First-principles data

[ωB97M-V/C-PCM//B3LYP-D4] aqueous cleavage of the Si-Si bond of SiF3-SiH2CH3 (a cluster model of carbon-doped silicon) by water, extra explicit H2O: 3, medium: pure water, mechanism: associative (remark: this method missed its lab check; the change with temperature is unreliable; a lower path may exist): log10 of the pseudo-first-order Eyring rate constant per bond in s⁻¹ at 80 °C in pure water = -9.0, log10 of the pseudo-first-order Eyring rate constant per bond in s⁻¹ at 160 °C in pure water = -6.5
[r2SCAN] amorphous mixed oxide of indium, gallium and zinc in the atomic proportions 1:4:1, Ga atom (with a share of the trapped electrons; neighbours O at 1.86, 1.93 and 2.08 Å; nearest metal Ga at 2.42 Å; 3.12 Å from the defect) at an O vacancy holding one H (charge -1; as H on metal; the missing O was bonded to 2 Ga; nearest metals Ga at 1.9 Å, Ga at 2.3 Å, Zn at 2.6 Å, Ga at 2.9 Å and Zn at 3.0 Å) (remark: a learned potential made the glass; metals trap two of the electrons, and in HSE06 such forms are almost never as stable as charge +1): ns(defect) − ns(no defect) within the same atom's sphere = 0.12
[rev-vdW-DF2] CH3CH2CH2C* → CH3CH2CHC* + H* on θ-CuAl2(101) (Al/Cu-terminated): C-H separation at the saddle point for the dissociating bond = 1.51 angstrom, ν‡ (magnitude of the imaginary frequency, fixed slab) = 1003 1/cm, Bader charge on the adsorbate in the transition state (net) = -1.72 e, ZPE correction to the forward barrier = -0.15 eV
[r2SCAN] amorphous mixed oxide of indium, gallium and zinc in the atomic proportions 3:1:2, In atom (neighbours O at 2.05, 2.08, 2.09, 2.14 and 2.29 Å; nearest metal Ga at 3.03 Å; 2.59 Å from the defect) at an O vacancy (charge +2; the missing O was bonded to 1 In, 1 Ga and 1 Zn; nearest metals Zn at 1.8 Å, Ga at 2.0 Å, In at 2.6 Å, In at 3.3 Å and In at 3.4 Å) (remark: such values missed their lab check, which had only other elements; a learned potential made the glass; the structure isn't a minimum in HSE06): ¹¹⁵In quadrupolar coupling constant C_Q = 260 MHz, quadrupolar asymmetry parameter ηQ = 0.36
[r2SCAN] non-polar orthorhombic (Pbcn) HfO2 with Sc on 9.38% of the cation sites and V on 9.38% of the cation sites, stress-free, one quasi-random Hf26Sc3V3O64 cell (remark: not checked against measurements): energy above the polar orthorhombic phase (Pca2_1) = -12.2 meV per formula unit
[PBE0-D3(BJ)/SMD//B3LYP-D4 with no outer waters] aqueous conversion of [Ba(C2H6O7P2)(H2O)7] (tricapped trigonal prismatic, singlet, ligand bound by 2 phosphoryl O, protonated at alcohol O and phosphoryl O ×2) to [Ba(C2H6O7P2)(H2O)6] (capped square antiprismatic, singlet, ligand bound by 1 alcohol OH and 2 phosphoryl O, protonated at coordinated alcohol O and phosphoryl O ×2), balanced by liquid water; ligand, in any protonation state: 1-hydroxyethane-1,1-diphosphonate (remark: not checked against measurements): standard free energy change ΔG° at 25 °C = -2.6 kJ/mol
[transition-state theory with Eckart tunneling on PW6B95-D3(BJ)//ωB97X-D3(BJ)] protolysis of cyclopentadienyl(nitrosyl)nickel by CH3OH in the gas phase, giving Ni(CH3O)(NO) and cyclopentadiene (remark: the same calculation in ωB97M-V missed its lab check on rates; spin-contaminated): common logarithm of the high-pressure limiting rate coefficient in cm³ molecule⁻¹ s⁻¹ at 100 °C = -29.6, common logarithm of the high-pressure limiting rate coefficient in cm³ molecule⁻¹ s⁻¹ at 200 °C = -26.1, common logarithm of the high-pressure limiting rate coefficient in cm³ molecule⁻¹ s⁻¹ at 300 °C = -23.8, common logarithm of the high-pressure limiting rate coefficient in cm³ molecule⁻¹ s⁻¹ at 400 °C = -22.2
[LAK with a full core hole on r²SCAN geometries] Ga2O3 (amorphous), O atom (neighbours Ga at 1.83 Å (which has 4 O), Ga at 1.93 Å (5 O), Ga at 1.97 Å (4 O); 3.03 Å from the defect) at an O vacancy (charge 0; the missing O was bonded to 3 Ga; nearest metals Ga at 1.4 Å, Ga at 1.7 Å, Ga at 2.3 Å, Ga at 3.3 Å and Ga at 3.4 Å), broadened by 1 eV, energy scale aligned to the experimental peak of ZnO (remark: such values missed their lab check; a learned potential made the glass; includes a lasting rearrangement of the glass): oxygen K-edge XAS onset (0.25 Mb cross-section threshold) = 532.65 eV, absorption-weighted mean photon energy ⟨E⟩ at the O K edge from 528 to 548 eV = 538.75 eV, O K-edge XAS peak position (1st of 2 peaks) = 533.9 eV, O K-edge XAS peak position (peak 2 of 2) = 538.0 eV